Formula  Space group  Method  Elastic shear modulus [GPa]  Modulus of elasticity [GPa]  experiment
CsCa(N<sub>3</sub>)<sub>3</sub>·H<sub>2</sub>O  #2  r2SCAN  9  23  -
TlSr2IrO6  P-1  r2SCAN  33  91  -
Mn2Fe5Al  P4/mmm  r2SCAN  77  198  -
MgCoZn  P4122  r2SCAN  54  137  -
YHfN<sub>2</sub>  #166  r2SCAN  164.3  396  -
Na<sub>2</sub>AgP  #63  r2SCAN  19  48  -
Fe<sub>3</sub>Pt<sub>4</sub>Ag  #123  r2SCAN  68  184  -
Na<sub>5</sub>GaF<sub>8</sub>  #65  r2SCAN  22  56  -
half-Heusler MnCoSb  -  r2SCAN  61  153  -
Li<sub>2</sub>B<sub>2</sub>Se<sub>5</sub>  #15  r²SCAN+rVV10  33  82  -
Cr<sub>2</sub>IrAl<sub>2</sub>B<sub>2</sub>  #65  r2SCAN  175  425  -
TiTaN  #129  r2SCAN  100  265  -
BiNb<sub>2</sub>O<sub>6</sub>  #12  r2SCAN  52  136  -
LiGdMo<sub>2</sub>O<sub>8</sub>  #13  r²SCAN+U  35  92  -
wurtzite InAs  #186  r²SCAN+rVV10  28  73  InAs (F-43m): shear modulus 28 GPa, Young's modulus 74 GPa
Nb<sub>3</sub>GaC  #63  r2SCAN  98  255  -
Tl<sub>2</sub>WCl<sub>6</sub>  #139  r2SCAN  8  22  -
BaPd2In  Pnma  LDA  20  55  -
Fe<sub>6</sub>Ti<sub>4</sub>O<sub>15</sub>  #2  r²SCAN+U  71  189  -
dehydroxylated pyrophyllite (Al<sub>2</sub>Si<sub>4</sub>O<sub>11</sub>)  -  r²SCAN+rVV10  38  93  -
TiTa<sub>2</sub>Fe<sub>8</sub>Al  #156  r2SCAN  94  237  -
Ti<sub>4</sub>VGe<sub>3</sub>  #140  r2SCAN  87  217  -
orpiment (As<sub>2</sub>S<sub>3</sub>)  #14  r²SCAN+rVV10  14  34  As2S3 (amorphous): shear modulus 6.24 GPa (glass, listed for glass transition range), Young's modulus 15.9 GPa (298 K)
BaFe<sub>2</sub>H<sub>6</sub>  #191  r2SCAN  41  101  -